Simulation summary

PBEsol+D3(BJ) run on LaAuS₂ [Pbcm, #57], arsenic atom occupying a sulfur lattice site (5-fold site), 1 in 16 (remark: doubtful) finished: net spin moment of the cell = 0.340 μB, largest spin moment on one atom = 0.096 μB
DFT (PBEsol) run on NbIr [P4/mmm], Be substituting for Ir, 1 in 16 finished: density of states within about 0.4 eV of the Fermi level = 0.780 states/eV per atom